Simulation summary

ωB97M-V//ωB97X-D3(BJ) predicts that the gas-phase silylation reaction TaI₅ + SiH₄ → Ta(SiH₃)I₄ + HI (remark: not checked against measurements) has an enthalpy change of the reaction at 298 K of 92.1 kJ mol⁻¹, a ΔG of reaction at 100 °C and 1 bar of 84.3 kJ mol⁻¹, a ΔG of reaction at 200 °C and 1 bar of 81.9 kJ mol⁻¹, a ΔG of reaction at 300 °C and 1 bar of 79.3 kJ mol⁻¹ and a ΔG of reaction at 400 °C and 1 bar of 76.6 kJ mol⁻¹.

ωB97M-V//PBE0-D3(BJ) gives the gas-phase reaction Ir(acac)(cod) + NH3 → Ir(NH2)(cod) + Hacac (acac: acetylacetonato, cod: 1,5-cyclooctadiene) (remark: not checked against measurements; a species has a lower, rearranged form) a reaction enthalpy ΔH_r at T = 298 K of 183.4 kJ mol⁻¹, a Gibbs free energy of reaction at 298 K and 1 bar of 164 kJ mol⁻¹, a Gibbs free energy of reaction at 500 K and 1 bar of 150 kJ mol⁻¹ and a Gibbs free energy of reaction at 700 K and 1 bar of 135 kJ mol⁻¹.

PW6B95-D3(BJ)//ωB97X-D3(BJ) predicts that the gas-phase reaction SiCl₄ + HN(CH₃)₂ → SiCl₃N(CH₃)₂ + HCl has an enthalpy change of the reaction at 298 K of 10.8 kJ mol⁻¹.

r2SCAN+rVV10//PBE0-D3(BJ) predicts that the gas-phase reaction cyclo[C(CH3)(SiCl3)CHCHCHCH] → cyclo[C(CH2)CHCHCHCH] + SiHCl3 (remark: not checked against measurements) has a reaction enthalpy Δ_rH at T = 298 K of 134.0 kJ mol⁻¹.

r2SCAN-D4//ωB97X-D3(BJ) predicts that the gas-phase ligand redistribution reaction Si(CH₃)₃(N(CH₃)₂) + AlH₃ → SiH(CH₃)₂(N(CH₃)₂) + AlH₂(CH₃) (remark: not checked against measurements) has an enthalpy change of the reaction at 298 K of 0.8 kJ mol⁻¹.

PW6B95-D3(BJ)//ωB97X-D3(BJ) gives the gas-phase addition pathway from MoOCl₄ + CH₃OH to Mo(CH₃O)(OH)Cl₄ (remark: not checked against measurements) an enthalpy change of the reaction at 298 K of 5.6 kJ mol⁻¹.

RPBE//PBE0-D3(BJ) predicts that the gas-phase reaction Al(CH2CHCH2)(N(CH3)2)2 → AlH(CH2CHCH2)(N(CH3)2) + CH3NCH2 (remark: not checked against measurements) has a reaction enthalpy Δ_rH at T = 298 K of 121.6 kJ mol⁻¹.

PBE0-D3(BJ)//ωB97X-D3(BJ) gives the gas-phase ligand-exchange reaction SiH₂I₂ + Al(CH₃)₃ → SiH₂ICH₃ + Al(CH₃)₂I (remark: not checked against measurements) an enthalpy change of the reaction at 298 K of -89.9 kJ mol⁻¹.

PBE0-D3(BJ) gives the gas-phase reaction TeH(OtBu) → TeH(OH) + Me2C=CH2 (remark: not checked against measurements) a reaction enthalpy ΔH_r at T = 298 K of 71.9 kJ mol⁻¹ and a ΔrS(298 K, 1 bar) of 176 J/(mol K).

CCSD(T)//PBE0-D3(BJ) gives the gas-phase reaction Y(OEt)3 → YH(OEt)2 + MeCHO (remark: not checked against measurements) a reaction enthalpy ΔH_r at T = 298 K of 243.8 kJ mol⁻¹.

PBE0-D3(BJ) predicts that the gas-phase reaction Ti(OiPr)4 → TiH(OiPr)3 + Me2CO (remark: not checked against measurements) has a reaction enthalpy ΔH_r at T = 298 K of 204.1 kJ mol⁻¹ and a ΔrS(298 K, 1 bar) of 204 J/(mol K).

PBE0-D3(BJ)//ωB97X-D3(BJ) predicts that the gas-phase abstraction Ga(C2H5)3 + H → Ga(CH3CH)(C2H5)2 + H2 has an enthalpy change of the reaction at 298 K of -37.5 kJ mol⁻¹.

CCSD(T)//PBE0-D3(BJ) gives the gas-phase reaction Ge2H6 → GeH2 + GeH4 (remark: not checked against measurements) a reaction enthalpy ΔH_r at T = 298 K of 177.0 kJ mol⁻¹.

PW6B95-D3(BJ)//ωB97X-D3(BJ) predicts that the gas-phase addition pathway from WOF₄ + SiH₂Cl₂ to W(SiH₂ClO)ClF₄ (remark: not checked against measurements) has an enthalpy change of the reaction at 298 K of -35.6 kJ mol⁻¹.

CCSD(T)//ωB97X-D3(BJ) gives the gas-phase reaction NbCl₅ + N₂H₄ → Nb(NH₂NH)Cl₄ + HCl (remark: the same calculation in ωB97M-V missed its lab check on transition metals' reaction enthalpies) an enthalpy change of the reaction at 298 K of -43.1 kJ mol⁻¹.

ωB97M-V//PBE0-D3(BJ) predicts that the gas-phase reaction MoOF → MoF + O (remark: not checked against measurements) has a reaction enthalpy Δ_rH at T = 298 K of 615.0 kJ mol⁻¹.

ωB97M-V//ωB97X-D3(BJ) gives the gas-phase insertion pathway from WCl₅ + SiH₂ to W(SiH₂Cl)Cl₄ (remark: this method missed its lab check on transition metals' reaction enthalpies; strong spin-orbit coupling is left out; the bond is only partly broken in the product) an enthalpy change of the reaction at 298 K of -251.8 kJ mol⁻¹, a ΔG of reaction at 100 °C and 1 bar of -193.9 kJ mol⁻¹, a ΔG of reaction at 200 °C and 1 bar of -178.3 kJ mol⁻¹, a ΔG of reaction at 300 °C and 1 bar of -162.9 kJ mol⁻¹ and a ΔG of reaction at 400 °C and 1 bar of -147.6 kJ mol⁻¹.

PW6B95-D3(BJ)//ωB97X-D3(BJ) predicts that the gas-phase oxidative addition IrCp(CO) + HI → IrHCpI(CO) (remark: the same calculation in ωB97M-V missed its lab check on transition metals' reaction enthalpies; strong spin-orbit coupling is left out) has an enthalpy change of the reaction at 298 K of -280.5 kJ mol⁻¹.

ωB97M(2)//PBE0-D3(BJ) gives the gas-phase reaction Ti(C5Me5)(OMe)3 + NH3 → Ti(NH2)(OMe)3 + C5Me5H (remark: not checked against measurements) a reaction enthalpy ΔH_r at T = 298 K of 89.0 kJ mol⁻¹.

ωB97M(2)//PBE0-D3(BJ) predicts that the gas-phase reaction B(NEt2)3 → B(NHEt)(NEt2)2 + C2H4 (remark: not checked against measurements) has a reaction enthalpy ΔH_r at T = 298 K of 75.4 kJ mol⁻¹.

ωB97M-V//ωB97X-D3(BJ) gives the gas-phase abstraction Al(N(CH3)2)3 + OH → Al(CH3NCH2)(N(CH3)2)2 + H2O an enthalpy change of the reaction at 298 K of -112.8 kJ mol⁻¹, a ΔG of reaction at 100 °C and 1 bar of -123.2 kJ mol⁻¹, a ΔG of reaction at 200 °C and 1 bar of -126.3 kJ mol⁻¹, a ΔG of reaction at 300 °C and 1 bar of -129.4 kJ mol⁻¹ and a ΔG of reaction at 400 °C and 1 bar of -132.6 kJ mol⁻¹.

ωB97M-V//PBE0-D3(BJ) gives the gas-phase reaction Zr(iPr)Cl3 → ZrHCl3 + propene (remark: not checked against measurements) a reaction enthalpy ΔH_r at T = 298 K of 123.4 kJ mol⁻¹, a Gibbs free energy of reaction at 298 K and 1 bar of 77 kJ mol⁻¹, a Gibbs free energy of reaction at 500 K and 1 bar of 43 kJ mol⁻¹ and a Gibbs free energy of reaction at 700 K and 1 bar of 9 kJ mol⁻¹.

CCSD(T)//PBE0-D3(BJ) gives the gas-phase reaction Bi(NMe2)3 → BiH(NMe2)2 + MeN=CH2 (remark: not checked against measurements) a reaction enthalpy ΔH_r at T = 298 K of 96.7 kJ mol⁻¹.

r2SCAN+rVV10//PBE0-D3(BJ) gives the gas-phase reaction SiCl3OCH3 → SiHCl3 + HCHO a reaction enthalpy Δ_rH at T = 298 K of 208.9 kJ mol⁻¹.